formula, space group, case, method, remark, result
As7 In8 P1, "F-43m, cubic", at T = 600 K, r2SCAN+rVV10, -, phonon frequency below which 50% of the heat is carried 31 1/cm; phonon frequency below which 90% of the heat is carried 65 1/cm
La3 Nb1 O7, "C2221, orthorhombic", -, r2SCAN, has imaginary modes, ε_inf 4.59; refr. index 2.14; linear birefringence 0.019; below-gap reflectance 0.132; electronic polarizability volume 21.9 Å³ per formula unit; wavenumber of the highest-lying longitudinal polar phonon 785 1/cm
Be2 O7 Rb2 Si2, "Pnn2, orthorhombic", mobile electrons, HSE06+SOC, -, Seebeck coefficient at room temperature and a carrier concentration of 1e+18 cm⁻³ -402 μV/K; Seebeck coefficient at room temperature and a carrier concentration of 1e+19 cm⁻³ -211 μV/K; Seebeck coefficient at room temperature and a carrier concentration of 1e+20 cm⁻³ -67 μV/K
Ba4ZrAs4, P42/nmc, -, r2SCAN+rVV10, -, vib. free energy (50 K) 19 meV per atom; vib. free energy (100 K) 12 meV per atom; vib. free energy (200 K) -18 meV per atom; vib. free energy (298 K) -59 meV per atom; vib. free energy (600 K) -229 meV per atom; vib. free energy (1000 K) -514 meV per atom